formula & space group & system & theory & remark & surface energy γ [J m-2] \\
\hline
SrZrO3 & C2/c & (010) surface, 10.0 Å film & r²SCAN & - & 1.23 \\
orthorhombic In2Al3Sb5 (100) surface & Imm2, orthorhombic & 8.9 Å thick film & r²SCAN & - & 0.55 \\
monoclinic SrH2PbO2Br2 (010) surface & Cm, monoclinic & 4.0 Å thick film & TM & doubtful: it includes the strain energy of another functional's geometry & 0.39 \\
Fr4OCl2 & I4/mmm & (100) surface, 5.8 Å film & r2SCAN+D4 & - & 0.10 \\
Ta5Mo4Pt & P4/mmm & (110) surface, 9.1 Å film & r²SCAN & - & 2.67 \\
hexagonal In2AlAs3 (10-10) surface & P6_3mc, hexagonal & 3.6 Å thick film & PET-OMat-S (machine-learned potential) & - & 0.39 \\
tetragonal CaGa2Al2 (100) surface & P4/nmm, tetragonal & 4.3 Å thick film & rVV10 & doubtful: it includes the strain energy of another functional's geometry & 0.82 \\
In2Cu2Sn & C2/c & (001) surface, 5.7 Å film & PET-MAD-S 1.6 (machine-learned potential) & - & 0.64 \\
orthorhombic aluminum orthovanadate (110) surface & Cmcm, orthorhombic & 13.6 Å thick film & WC & doubtful: it includes the strain energy of another functional's geometry & 1.48 \\
YNbAsO & P4/nmm & (100) surface, 3.9 Å film & TM & doubtful: it includes the strain energy of another functional's geometry & 1.54 \\
monoclinic CoPdNi3 (010) surface & Cm, monoclinic & 7.6 Å thick film & EAM (force field) & - & 1.94 \\
tetragonal barium aluminum sulfide (100) surface & P4/nbm, tetragonal & 7.7 Å thick film & HSE & - & 0.22 \\
rhombohedral VPd2Au (11-20) surface & R3m, rhombohedral & 4.1 Å thick film & r²SCAN & - & 1.66 \\
trigonal Ga5AlN3As3 (10-10) surface & P31m, trigonal & 10.7 Å thick film & r2SCAN+SOC & doubtful: it includes the strain energy of another functional's geometry & -0.17 \\
orthorhombic DyNiIn2 (010) surface & Cmcm, orthorhombic & 10.2 Å thick film & GGA-PBEsol & - & 0.99 \\
CdTiTeO6 & P312 & (11-20) surface, 10.3 Å film & r2SCAN+D3(BJ)-ATM & - & 1.37 \\
monoclinic Y4N2Te3 (010) surface & C2/m, monoclinic & 4.0 Å thick film & PET-MAD-S 1.6 (machine-learned potential) & - & 0.62 \\
orthorhombic ScTi3 (001) surface & Pmmn, orthorhombic & 10.4 Å thick film & HSE & doubtful: it includes the strain energy of another functional's geometry & 1.77 \\
rhombohedral Na2Li2CaBi2 (11-20) surface & R-3m, rhombohedral & 9.9 Å thick film & HSE & - & 0.44 \\
CoPt2Ni4 & R3m & (11-20) surface, 5.2 Å film & r2SCAN+rVV10 & doubtful: it includes the strain energy of another functional's geometry & 2.44 \\
W3GaAl3Ge2 & C2 & (001) surface, 6.7 Å film & HSE & doubtful: it includes the strain energy of another functional's geometry & 2.26 \\
Au4CuGa2 & Pbam & (010) surface, 12.0 Å film & GGA-PBEsol & - & 1.16 \\
orthorhombic NaCa3Bi2H (010) surface & Immm, orthorhombic & 9.4 Å thick film & PET-OMat-S (machine-learned potential) & - & 0.56 \\
cubic MnNiSn (110) surface & F-43m, cubic & 10.2 Å thick film & optB86b-vdW & doubtful: it includes the strain energy of another functional's geometry & 1.53 \\
monoclinic Ba4SbI5 (100) surface & C2/m, monoclinic & 10.1 Å thick film & HSE & - & 0.08 \\
tetragonal Cs2CuAuI6 (100) surface & I4/mmm, tetragonal & 16.1 Å thick film & PET-OMat-S+D3(BJ) (machine-learned potential) & - & 0.18 \\
NaYSSe & R3m & (11-20) surface, 8.0 Å film & r²SCAN & - & 0.82 \\
RuCu2Al3 & P4/mmm & (101) surface, 14.2 Å film & PET-OMat-S (machine-learned potential) & - & 1.80 \\
tetragonal Sc2SbTe (110) surface & P4/mmm, tetragonal & 8.7 Å thick film & HSE & doubtful: it includes the strain energy of another functional's geometry & 0.45 \\
hexagonal Ag2PdSn (11-20) surface & P-6m2, hexagonal & 6.0 Å thick film & r2SCAN+SOC & doubtful: it includes the strain energy of another functional's geometry & 0.67 \\
rhombohedral TiCoSi4 (11-20) surface & R-3m, rhombohedral & 7.2 Å thick film & GGA-PBEsol & - & 1.93 \\
rhombohedral CsReCl6 (11-20) surface & R-3, rhombohedral & 14.0 Å thick film & r²SCAN & - & 0.06 \\